HfZrO4 in Pc, La_Zr-W_Hf, polar orthorhombic phase, Hf and Zr in alternate (001) planes, charge -1, spin 1, about C1 symmetry, nucleus: Zr with 7 O at 2.04 to 2.25 Å, 3.43 Å from the atom with the most spin
functional: PBEsol on HSE06 geometries
remark: hardly checked against measurements for such a metal; the isotropic part lacks core polarization
anisotropic component (A∥ − A_iso)/2 of the ⁹¹Zr hyperfine tensor: -0.30 MHz

non-crystalline In–Ga–Zn oxide with [In]:[Ga]:[Zn] = 1:2:1, In atom (bonded to 5 O; 2.95 Å from the defect) at interstitial H (charge +1; as a hydroxyl; nearest metals Ga at 2.3 Å, Ga at 2.4 Å, In at 2.8 Å, Ga at 2.9 Å and In at 3.0 Å)
functional: LAK on r²SCAN geometries
remark: such values missed their lab check, which had only other elements; a learned potential made the glass; includes a lasting rearrangement of the glass
¹¹⁵In quadrupole coupling C_Q (eQV_zz/h): -249 MHz

monoclinic HfO2 in P21/c, Si on Hf's site next to interstitial Li, charge 0, spin 1/2, about C1 symmetry, nucleus: O with 1 Si at 1.64 Å and 2 Hf at 2.10 to 2.19 Å, 1.64 Å from the atom with the most spin
functional: DD-PBE0 on HSE06 geometries
remark: this charge is never the stable one
a_iso(¹⁷O): -55.6 MHz
uniaxial hyperfine constant b of the oxygen-17 nucleus (A∥ = a + 2b): -9.15 MHz
nuclear quadrupole coupling constant of ¹⁷O: -3.06 MHz
spin density integrated over the atom's Voronoi cell: 0.054 electrons

α-Al2O3(0001) chlorinated to 5.1 terminal Cl and 5.1 bridging OH per nm², surface Cl atom (bonded to Al; accepting an H bond from O; 0.2 Å below the adsorbate-free surface's top heavy atom) beside the adsorbed product of the step O-H* + SiH(NMe2)3 → O-SiH(NMe2)2* + HNMe2, coverage 0.73 per nm²
functional: r²SCAN+rVV10
remark: the product may have lower forms
length of the Cl–Al bond: 2.33 Å
H···A contact length of the accepted hydrogen bond (D = O): 1.76 Å

ZnO, C_O, net spin 0 μB at charge +4 and 1 μB at charge +3
functional: DD-r²SCAN
remark: the same atoms are lower as another defect; one charge is never the lowest (negative U); an unsure charge correction; such values missed their lab check
vertical photoionisation energy for electron release from charge state +3: 2.81 eV
vertical emission energy for radiative hole capture at charge state +3: 0.54 eV

CuAu-ordered GaAlAs2 in P-4m2, Ir_Ga, an ordered alloy
functional: DD-RSH-CAM
d_min(Ir–As), q = +2: 2.35 Å
off-center displacement of Ir (charge state +2): 0.05 Å
d_min(Ir–As), q = +1: 2.37 Å
off-center displacement of Ir (charge state +1): 0.04 Å
d_min(Ir–As), q = 0: 2.38 Å
off-center displacement of Ir (charge state 0): 0.02 Å

the gas-phase dissociative electron attachment e⁻ + SbCl2(OtBu) → SbCl2⁻ + OtBu
functional: CCSD(T)//ωB97X-D3(BJ)
remark: not checked against measurements; a ground state's spin is unsure
thermodynamic threshold energy at 0 K: 1.37 eV

Si–N bond rupture upon HF attack on the silicon nitride model compound Si(NHSiH3)2(NH2)-NHSiH3 in aqueous media, 3 further explicit waters, etchant at 1 mol/L, associative path
functional: ωB97M-V/C-PCM//B3LYP-D4
remark: this method missed its lab check; the change with temperature is unreliable; probably overstates the barrier, as another protonated group would leave first; ωB97M-V's Si-N barriers are far below those from measured etch rates
common logarithm of the transition-state theory (TST) rate per bond per second in 1 molar etchant at 80 °C: 0.9

zircon-type HfSiO4, B_Si-Y_Hf, charge 0
functional: r2SCAN
Bader charge of one Hf atom 5.2 Å from the defect center: 2.71 e

bare Ir(111), ordered monolayer of the alkyne C6H10 (R-C≡CH → RCC* + ½ H2, R = butyl), 4.49 molecules per nm², 2 per cell
functional: optB88-vdW on rev-vdW-DF2 geometries
remark: not checked against measurements; a thicker slab probably binds a little more strongly
grafting energy per molecule from the vapour onto the ungrafted surface (favourable when negative): -1.76 eV

gas-phase protolysis Pt(CH3)3Cp + CH3OH → Pt(CH3O)(CH3)3 + CpH
functional: ωB97M-V//ωB97X-D3(BJ)
remark: this method missed its lab check on transition metals' reaction enthalpies
ΔH of reaction at 298 K: 148.5 kJ/mol
Δ_rG(100 °C, 1 bar): 143.3 kJ/mol
Δ_rG(200 °C, 1 bar): 142.0 kJ/mol
Δ_rG(300 °C, 1 bar): 140.9 kJ/mol
Δ_rG(400 °C, 1 bar): 139.7 kJ/mol

reaction (CH3)2NNH2* → N(CH3)2* + NH2* on Ru(0001) precovered with 1.9 (MeCp) per nm², 1.59 nm² cell
functional: rev-vdW-DF2
remark: this method missed its lab check on clean surfaces' barriers
E_TS − E_IS, with the adsorbed reactant as initial state: 0.32 eV

Pd2Al3 in P-3m1, isolated [10-10] nanowire with a diameter of 0.44 nm, made, 7 atoms per repeat, as Al4Pd3
functional: r2SCAN
remark: partly reconstructed from the ideal cut; magnetic here, unlike the bulk, perhaps spuriously; another spin state competes
highest atom-resolved magnetic moment: 0.03 μB
lowest signed atom-resolved magnetic moment (positive along the largest moment): 0.01 μB
signed sum of atomic magnetic moments in the 7-atom cell: 0.13 μB

the aqueous cleavage of the Ta-N bond of TaO(OH)2-NHTaO(OH)2 (a cluster model of the oxidised surface of a nitride of Ta) by OH⁻, 3 further explicit waters, etchant at 1 mol/L, hydrolysis
functional: ωB97M-V/SMD//B3LYP-D4
remark: this method missed its lab check; the change with temperature is unreliable; the metal has fewer neighbors than in many solids, so may react far more easily than its film; the metal may hold too few waters; ωB97M-V's barriers on metals are below measured ones; forms with a further bridge, which can be much lower, were left out
overall free-energy barrier ΔG‡ (80 °C, largest climb from the reactants or any earlier minimum): 41.9 kJ/mol
common logarithm of the transition-state theory (TST) rate per bond per second in 1 molar etchant at 80 °C: 6.7

process e⁻ + B(NCO)3 → B(NCO)2⁻ + NCO (DEA, gas phase)
functional: CCSD(T)//ωB97X-D3(BJ)
remark: not checked against measurements
thermodynamic threshold energy at 0 K: 4.32 eV

an O vacancy near the interface of amorphous SiO2 on β-Ga2O3(-201), 0.4 Å into the amorphous SiO2 from interface 2, at a site bonded to 2 Ga + 1 Si
functional: HSE06
remark: one site in one model; this method missed its lab check; includes rebonding
vertical level above valence band of β-Ga2O3 (charge +1 to +2): 1.31 eV
Franck-Condon shift in the final state of the +1 → +2 charge transition: 2.16 eV
mass-weighted structural difference between the equilibrium geometries in charge states +2 and +1: 10.6 amu^½ Å

unmodified TiN (100) surface, ordered monolayer of the carboxylic acid C7H5F9O2 (R-COOH → RCOO* + ½ H2, R = 1H,1H,2H,2H-perfluorohexyl), 3.74 molecules per nm², 2 per cell
functional: optB88-vdW on rev-vdW-DF2 geometries
remark: this kind of calculation missed its lab check; such changes were mostly too negative; noisy by about 0.05 eV
work function shift ΔΦ on coating: 2.21 eV

SiO2(101) (α-cristobalite, single SiOH: 4.9 nm⁻²), N atom (in C8H24N4Ta; bonded to 2 C and Ta; accepting an H bond from O; one of 4 alike) of the adsorbed product of the step O-H* + Ta(NMe2)5 → O-Ta(NMe2)4* + HNMe2, coverage 0.61 per nm²
functional: HSE06 ΔSCF on r²SCAN+rVV10 geometries
remark: not checked against measurements; the product may have lower forms
core-level N 1s binding-energy shift relative to N bonded to 2 C and Ta in gaseous Ta(NMe2)5, a mean over 5 such atoms: 0.66 eV

diamond (C), Al_C-V_C, charge 0, spin 1/2, about Cs symmetry, nucleus: C with 4 C at 1.54 to 1.56 Å, 2.46 Å from the atom with the most spin
functional: HSE06
¹³C isotropic hyperfine parameter a_iso: 12.8 MHz
anisotropic ¹³C HFC A_aniso (A∥ = A_iso + 2A_aniso): 2.94 MHz
spin density integrated over the atom's Voronoi cell: 0.020 electrons
PAW-sphere s spin population of the atom: 0.002 electrons
p contribution to the site's PAW-sphere spin magnetisation: 0.014 electrons

a free-standing (-111) film of 6 cation layers cut from monoclinic (P21/c) ZrO2, bare, doped with 2 Gd for Zr and 1 O vacancy per 44 Å² cell, dopants in the second cation layer
functional: one-shot HSE06 on r²SCAN+rVV10 orbitals and geometries
remark: the same calculation in r2SCAN+rVV10 missed its lab check; includes a move of the O vacancy to the surface
dopant segregation energy ΔE_seg from the slab centre (negative when favoured): -0.512 eV per Gd

wurtzite ZnO with B replacing Zn at the 180° domain wall on (21-30), an IDB* with a kink every 2½ cells, whose step moves those kinks, charge +1, one defect per 89 Å² of wall
functional: HSE06 on r²SCAN+rVV10 geometries
remark: not checked against measurements; uncorrected for its images' field, which can attract the wall
defect–domain-wall binding energy (positive = attractive): 0.217 eV
magnitude of ΔE between the domains on either side of the wall: 0.001 eV

CH3OH adsorbed on the Si-terminated HfSi(210) surface (b < c < a)
functional: rev-vdW-DF2
d_min(O–Hf), adsorbate O to surface Hf: 2.27 Å
carbon–hydrogen bond length in the adsorbate: 1.10 Å
carbon–oxygen bond length in the adsorbate: 1.45 Å
oxygen–hydrogen bond length in the adsorbate: 0.98 Å

wurtzite-structure ZnO with 8.33% cation-site occupancy by scandium and 4.17% charge-compensating metal-site vacancies, stress-free, one quasi-random Zn42Sc4O48 cell, single domain
functional: r2SCAN
remark: the same calculation in r2SCAN+rVV10 missed its lab check
piezoelectric charge coefficient (d31): -9.9 pm/V
piezoelectric charge coefficient (d15): -10.3 pm/V

an O vacancy with added F near the interface of SiO2 on the polar faces of 4H-SiC, 2.6 Å into the amorphous SiO2 from interface 1, the Si face, (0001), of 4H-SiC against SiO2
functional: HISS
remark: one site in one model; shallow levels aren't counted; the passivant doesn't stay bonded at the defect; a nearby site is lower; a lower state of another sort isn't counted
stable charge state in the p-type limit (E_F at the top of the 4H-SiC valence band): 1 e
stable charge state at the CBM of 4H-SiC: -1 e

GaN, As_N-Mg_Ga, in its lowest form at each charge
functional: HSE06
remark: the pair may not be bound; not checked against measurements
defect relaxation volume in charge state -1 at E_F = E_VBM: 19.2 Å³
relaxation volume for q = -1, E_F at the CBM: 13.1 Å³
biaxial strain coefficient of the formation energy ((001) plane, tensile strain positive) in charge state -1, Fermi energy at the valence-band maximum: -380 meV/%
dE_f/dε (uniaxial stress ∥ [100], tensile ε > 0, q = -1, E_F = E_VBM): -129 meV/%

Si-N bond-breaking reaction in wet etching of silicon nitride (modeled as a Si(NH2)2F-NHSiH3 cluster) by aqueous HF2⁻ with NH4⁺, 3 further explicit waters, etchant at 1 mol/L, its parts already together, associative path
functional: ωB97M-V/SMD//B3LYP-D4
remark: this method missed its lab check
ΔG(separated reactants → reactant complex) at 25 °C: 23.8 kJ/mol
relative free energy ΔG of the adduct IM1 at 25 °C (separated reactants taken as zero): -28.7 kJ/mol
G(INT2, adduct) − G(separated reactants) at 25 °C: -23.1 kJ/mol
free energy of the Si–O bond-forming transition state TS3 relative to the isolated reactants at 25 °C: -8.8 kJ/mol
relative Gibbs energy of intermediate 3 (adduct, 25 °C, separated reactants = 0): -51.1 kJ/mol

Al(CH3)2F adsorbed on Al-terminated D023-ZrAl3(110)
functional: optB88-vdW//rev-vdW-DF2
remark: the same calculation in rev-vdW-DF2 missed its lab check on binding energies; some starts fell apart, so it may be short-lived
G_ads (harmonic), 10 Pa, 200 °C: -0.11 eV
G_ads (harmonic), 10 Pa, 300 °C: 0.17 eV
G_ads (harmonic), 10 Pa, 400 °C: 0.45 eV

aqueous reaction HF + H16Ge10 (SMILES [GeH2]1[GeH]2[GeH2][GeH]3[GeH2][GeH]1[GeH2][GeH]([GeH2]2)[GeH2]3) → H17FGe10 (SMILES [F][GeH2][GeH]1[GeH2][GeH]2[GeH2][GeH2][GeH2][GeH]([GeH2]1)[GeH2]2), undissociated molecules at 1 mol/L in pure water, no explicit solvent
functional: PBE0-D3(BJ)/SMD//B3LYP-D4
remark: checked against only a few measurements; the continuum hydrates HF too weakly
ΔG at 25 °C: 28.7 kJ/mol

Ta at the Σ3 (111)[1-10] STGB in bcc W, substituting for W, 1.44 solute atoms per nm²
functional: PBEsol + Landauer transport
remark: the same calculation in r2SCAN missed its lab check on pure metals' clean boundaries; may not be converged
ΔRA relative to the clean boundary: -0.040 fΩ m²
specific resistance: 1.37 fΩ m²
electron reflection coefficient R (mean): 56.0 %
G/A (Landauer): 0.4083 ×10¹⁵ S/m²

non-crystalline In–Ga–Zn oxide with [In]:[Ga]:[Zn] = 3:1:1, In atom (bonded to 5 O; 3.84 Å from the defect) at an O vacancy holding one H (charge +1; as H on metal; the missing O was bonded to 2 In and 1 Ga; nearest metals Ga at 1.8 Å, In at 2.1 Å, In at 2.6 Å, In at 3.2 Å and In at 3.7 Å)
functional: HSE06 on r²SCAN geometries
remark: such values missed their lab check, which had only other elements; a learned potential made the glass
¹¹⁵In quadrupole coupling C_Q (eQV_zz/h): 263 MHz

abstraction TS for NiCl2(g) + GeH3(g) → NiCl(g) + GeH3Cl(g), doublet path, step 1 of 2
functional: ωB97X-D3(BJ)
absolute frequency of the imaginary mode: 66 1/cm
Ni–Ge bond length (additional bond between the reactants): 2.37 Å
Mayer bond order of the additional Ni–Ge bond between the two reactants: 0.57
sum of Hirshfeld atomic charges Σq over the fragment from reactant 1: -0.24 e
net spin population (α − β) on the first reactant moiety: 1.09

hydrogenated amorphous Si network (H12Si108) in which 10% of the atoms are H, reaction Si-Si + HCl → Si-Cl + H-Si of one molecule with one Si-Si bond, at one 2.29 Å bond picked for a low transition state, with the attacked Si bonded to 4 Si, and the leaving Si to 4 Si at angles of 62°, 111° and 138° to the bond
functional: PBE0-D3(BJ) on r²SCAN+rVV10 geometries
remark: not checked against measurements; a learned potential made the glass; some cells of the glass have a lower form
relative energy ΔE of the reactant complex (free gas + empty glass = 0): -0.25 eV